| formula | functional | remark | surface reaction energy ΔE, each adsorbate in its own cell [eV] |
|---|---|---|---|
| reaction Mo(CH2CHCH2)Cp(CO)2* + H* → Mo(CH2CHCH2)(CO)2* + CpH* on Mo(321) | RPBE//rev-vdW-DF2 | this method puts whole depositions too far uphill | -0.95 |